{"compound": "low-density a-InGaZnO4 model with ρ = 5.53 g·cm⁻³", "system": "O atom (bonded to 2 In, 1 Ga and 1 Zn; 2.66 Å from the defect) at an O vacancy (charge 0; the missing O was bonded to 1 In, 1 Ga and 2 Zn; nearest metals In at 1.9 Å, Zn at 2.0 Å, Zn at 2.2 Å, Ga at 2.3 Å and Zn at 3.6 Å)", "method": "r²SCAN", "remark": "not checked against measurements; a learned potential made the glass; with the core hole its sign may differ", "initial-state O 1s binding-energy shift (relative to its element's mean in the defect-free film) [eV]": 0.51, "initial-state O 1s binding-energy shift (relative to the same atom without the defect) [eV]": 0.35}
{"compound": "CH2CHC(C)O* dissociation to CHCHC(C)O* + H* at the (10-15) surface of ruthenium", "method": "harmonic transition-state theory on RPBE//rev-vdW-DF2", "log10 of the forward rate constant in s⁻¹ (200 °C)": 2.9, "log10 of the forward rate constant in s⁻¹ (300 °C)": 4.7, "log10 of the forward rate constant in s⁻¹ (400 °C)": 6.0, "log10 of the backward rate constant in s⁻¹ (300 °C, per site at unit coverages)": 6.2}